Computed values

Si(001)/SiO₂/HfO₂ structure with aluminum incorporated in the gate dielectric, Hf atom (bonded to 6 O at 1.95 to 2.80 Å; 4.8 Å into the amorphous HfO2 from the SiO2/HfO2 interface nearest the channel's lower face) in a stack | hybrid DFT (HSE06) (remark: one small model of the interface) | q_IAO(Hf) in the ground state: 1.60 e
Si-rich a-SiN:H with 13 at.% H (Si₅₂N₅₆H₁₆ model), reaction Si-N + NH3 → Si-NH2 + H-N of one molecule with one Si-N bond, a single typical 1.75 Å bond between the attacked Si (bound to 4 N) and the leaving N (bound to 3 Si, angles to the bond 118° and 127°) | r²SCAN+rVV10 (remark: the glass is a bond-switching model; the attacked bond doesn't fully break; a higher saddle may lie on the way) | computed transition-state band gap at Γ: 2.62 eV